Computed values

lithium tetrathiophosphate (Li3PS4) (No. 217); DFT (PBEsol); density: 2.194 g/cm³; mean distance to the nearest neighbour: 2.276 Å; lattice constant a: 6.484 Å; mean distance from the Li site to its 4 nearest neighbours: 2.653 Å
CoGa5La (No. 123); HSE06 hybrid DFT (remark: without LO-TO splitting); highest zone-center phonon: 235 cm-1